Simulation summary

* HfRhPtPd in Pmmm, orthorhombic: PBEsol volume 15.3 Å³ per atom
* KH₂I in Pmmn, orthorhombic: rVV10 volume 26.7 Å³ per atom